crystal, case, method, remark, result
a 4-atom W cluster on bare β-Si3N4(0001), "lowest form found, unreacted with the surface", r2SCAN+rVV10, "this method missed its lab check; the intact adatom is only metastable; the surface is metastable, as it has a lower form", "per-atom dissociation energy of the supported cluster into isolated adatoms -0.08 eV; adatom detachment energy (one atom, final state an isolated adatom) -0.71 eV"
Mg_6 cluster on the clean TiC(100) surface, "minimum-energy configuration found, non-reacted with the surface", r2SCAN+rVV10, "this method missed its lab check; a larger cell may hold a lower, longer shape", "per-atom dissociation energy of the supported cluster into isolated adatoms 0.57 eV; adatom detachment energy (one atom, final state an isolated adatom) 0.89 eV; formation energy per atom relative to the bulk metal 0.08 eV; E_b = (E_slab + n E_atom − E_cluster/slab)/n 1.74 eV; energy required to break up into separate 4- and 2-atom clusters on the surface 1.00 eV; energy required to break up into separate 3- and 3-atom clusters on the surface 1.11 eV"
"a 4-atom Bi cluster on θ-TaN(0001), with a full layer of NH in the places of the next N", "lowest form found, unreacted with the surface", RPBE, the same calculation in r2SCAN+rVV10 missed its lab check; the intact adatom is only metastable; an idealized termination, "per-atom dissociation energy of the supported cluster into isolated adatoms 1.86 eV; adatom detachment energy (one atom, final state an isolated adatom) 3.17 eV"
Re_6 on clean rutile TiO2(110), "minimum-energy configuration found, non-reacted with the surface", rev-vdW-DF2, the same calculation in r2SCAN+rVV10 missed its lab check; rests on an intact structure that is metastable against reacting with the surface; a cluster changed between flat and heaped in this method; depends on the slab's thickness, "per-atom dissociation energy of the supported cluster into isolated adatoms 2.38 eV; adatom detachment energy (one atom, final state an isolated adatom) 3.11 eV; energy required to break up into separate 4- and 2-atom clusters on the surface 3.55 eV"
Co_5 cluster on the clean RuAl(110) surface, "minimum-energy configuration found, non-reacted with the surface", PBEsol, the same calculation in r2SCAN+rVV10 missed its lab check, per-atom dissociation energy of the supported cluster into isolated adatoms 0.32 eV; formation energy per atom relative to the bulk metal 0.78 eV; E_b = (E_slab + n E_atom − E_cluster/slab)/n 5.04 eV; energy required to break up into separate 3- and 2-atom clusters on the surface 1.24 eV
"Ta_2 on TiN(111):NH, with NH in all sites of the next N layer", "lowest-energy isomer located, incl. any surface reaction", RPBE, "the same calculation in r2SCAN+rVV10 missed its lab check; it reacts with the surface, and a lower structure may well be missing; an idealized termination", per-atom dissociation energy of the supported cluster into isolated adatoms 0.07 eV; formation energy per atom relative to the bulk metal -0.15 eV
a 4-atom Nb cluster on α-cristobalite SiO2(101) with 4.9 F per nm², "lowest form found, unreacted with the surface", HSE06+D3(BJ)//r2SCAN+rVV10, the same calculation in r2SCAN+rVV10 missed its lab check; rests on an intact structure that is metastable against reacting with the surface, per-atom dissociation energy of the supported cluster into isolated adatoms 2.95 eV; E_b = (E_slab + n E_atom − E_cluster/slab)/n 3.40 eV; energy required to break up into separate 2- and 2-atom clusters on the surface 4.21 eV
Sn cluster with 4 atoms on Ir(111), "minimum-energy configuration found, non-reacted with the surface", PBEsol, the same calculation in r2SCAN+rVV10 missed its lab check, "per-atom dissociation energy of the supported cluster into isolated adatoms 0.05 eV; adatom detachment energy (one atom, final state an isolated adatom) 0.02 eV; energy required to break up into separate 2- and 2-atom clusters on the surface -0.02 eV"